According to HSE06-D3(BJ)//r2SCAN+rVV10, the reaction Ga-O-H* + ZnEt2 → Ga-O-ZnEt* + C2H6 (next cycle's ligand exchange; following O-H* + GaMe3 → O-GaMe2* + CH4 and then O-GaMe2* + H2O → O-GaMe(OH)* + CH4 and then O-GaMe(OH)* + H2O → O-Ga(OH)2* + CH4; the grafted Ga is bonded to one O and one OH of the surface) on α-cristobalite SiO2(101) slab with 4.9 single Si–OH groups per square nanometer of surface (calculated in a cell of 1.63 square nanometers) (remark: not checked against measurements; the starting surface has a lower form) has an E_ads before reaction (negative = bound) of -0.79 eV, a final-state energy with the by-product desorbed, referenced to the isolated reactants of -1.29 eV, an E(adsorbed products before desorption) − E(separated reactants) of -1.60 eV and a desorption energy of the gas-phase product of 0.31 eV.